First-principles data

According to harmonic transition-state theory on rev-vdW-DF2, the surface reaction in which Rh(cod)(Cp)* splits into Rh(cyclo[CH₂CH₂CHCHCH₂CHCHCH])(Cp)* and H* on a Rh(100) slab (cod: 1,5-cyclooctadiene) (remark: this method missed its lab check on barriers; an adsorbate's ring lies on the surface, and has nearly left its metal) has a log10 of the reverse rate constant in s⁻¹ at 300 °C, per site at unit coverages of -11.9.
At the harmonic transition-state theory on rev-vdW-DF2 level, the surface reaction O₃_ads → O₂_ads + O_ads on Ir(211) with 1.8 × 10¹⁴ cm⁻² of preadsorbed CH₂CHCH₂ (periodic surface cell of 1.09 square nanometres) (remark: this method missed its lab check on clean surfaces' barriers; no saddle, as the path falls straight to the products) shows a log10 of the reverse rate constant in s⁻¹ at 300 °C, per site at unit coverages of -11.1 and a log10 of the reactive sticking coefficient at 300 °C, neglecting site blocking by the layer of 0.0.